Computed values

[DFT-HSE06] Ta3VO10 in Pm: calculated minimum direct band gap = 3.122 eV